DFT results

- S grain-boundary diffusion in fcc Au along the Σ5 (310)[001] symmetric tilt boundary: r2SCAN (remark: this method missed its lab check; may depend on the cell's width) migration barrier of the pair of substitutional S and a vacancy on Au sites (along [1-30]) 0.64 eV